First-principles data

Task: estimate the PBE+D3(BJ) result for CdGa₂SnO₆ (space group P3̄m1) (+2% biaxial strain in the (0001) plane, other dimensions held).
Answer: average nearest-neighbor distance ⟨dNN⟩ 1.994 Å, shortest Cd–neighbor distance in the first coordination shell 2.305 Å and longest Cd–X distance (X = first-shell neighbor) 2.305 Å

Task: estimate the DFT-PBEsol result for Cu3PSb (space group Pmm2) (on the lattice of Cu3PAs).
Answer: average nearest-neighbor distance ⟨dNN⟩ 2.265 Å and mean Sb-site bond distance (CN = 6) 2.496 Å